When orthorhombic CrCaSb (No. 62) is calculated with r²SCAN+rVV10, the density is 4.89 g/cm³, the energy above competing phases is 60 meV/atom and the cohesive energy is 3.59 eV/atom. We ran r²SCAN on hexagonal Cr$_{4}$TiB$_{10}$ (No. 187) and found that its density is 5.08 g/cm³, its energy above competing phases is 30 meV/atom, its cohesive energy is 5.84 eV/atom and its states at Fermi level is 0.26 per eV per atom. When monoclinic Mn$_{6}$WNb (No. 8) is calculated with r²SCAN, the density is 9.33 g/cm³, the energy above competing phases is 111 meV/atom, the cohesive energy is 4.13 eV/atom and the states at Fermi level is 0.81 per eV per atom. We ran r²SCAN+rVV10 on orthorhombic SiOF$_{2}$ (No. 62) and found that its density is 2.68 g/cm³ and its cohesive energy is 5.65 eV/atom.